Calculated properties

We ran optPBE-vdW on cubic Laves phase Ir2U and found that its net magnetic moment is 0.40 μB per atom.